Calculated properties

Task: estimate the DFT-PBE result for cubic perovskite SrCoO₃ in Pm3̄m (spin-unpolarized).
Answer: total energy with respect to the ferromagnetically initialised solution 463.5 meV per Co atom

Task: estimate the TPSS result for Ag3Co3Sn2 in R3m (no spin) (remark: doubtful: it includes the strain energy of another functional's geometry).
Answer: total energy with respect to the ferromagnetically initialised solution 90.97 meV per Co atom

Task: estimate the DFT-PBEsol result for GeCo in Pm3̄m (spin-unpolarized) (remark: doubtful: it includes the strain energy of another functional's geometry).
Answer: total energy with respect to the ferromagnetically initialised solution 28.83 meV per Co atom

Q: What does rSCAN give for LaCoO₃ in Imma (spin-unpolarized) (remark: doubtful: it includes the strain energy of another functional's geometry)?
A: The total energy with respect to the ferromagnetically initialised solution is -139.8 meV per Co atom.

Q: What does DFT-PBE give for fcc Co (spin-unpolarized) (remark: doubtful: it includes the strain energy of another functional's geometry)?
A: The total energy with respect to the ferromagnetically initialised solution is 198.8 meV per Co atom.